| formula | space group | theory | density [g/cc] | energy relative to competing phases [meV per atom] |
|---|---|---|---|---|
| monoclinic BiZn(OH)Te2·5H2O | Cm | optB86b-vdW | 3.74 | 34 |